Computed values

Task: estimate the PW6B95-D3(BJ)//ωB97X-D3(BJ) result for RuH2(O)F2 + H2 → RuH3(O)F + HF (gas-phase protonolysis) (remark: the same calculation in ωB97M-V missed its lab check on transition metals' reaction enthalpies; a species has a lower, rearranged form).
Answer: ΔH_rxn at 298 K -38.9 kJ/mol

Task: estimate the PW6B95-D3(BJ)//ωB97X-D3(BJ) result for the gas-phase ligand exchange ScCl3 + In(CH3)3 → Sc(CH3)Cl2 + In(CH3)2Cl (remark: not checked against measurements).
Answer: ΔH_rxn at 298 K 53.1 kJ/mol